Calculated properties

Calculations on Au₂AgCuIn₂ [C2] with DFT-PBEsol yield an a-axis length of 8.912 Å, a unit-cell parameter b of 5.435 Å, a cell parameter along the c axis of 5.233 Å, a theoretical density of 12.24 g/cm3, an avg. NN distance rNN of 2.706 Å and a lattice parameter β (conventional cell) of 121.6 °.
With DFT-r2SCAN, we obtain for Sn₃Si₄C₃ [R3m] an a-axis length of 3.653 Å, a cell parameter along the c axis of 46.49 Å, a theoretical density of 4.678 g/cm3, an avg. NN distance rNN of 2.060 Å, a shortest bond length from Sn to its first coordination sphere of 2.238 Å and a maximum first-shell Sn–neighbour separation r_max of 2.814 Å.